According to DFT (r2SCAN), NiRhZnIn (Pmmm, #47) has a bulk modulus B_0 of 165 GPa.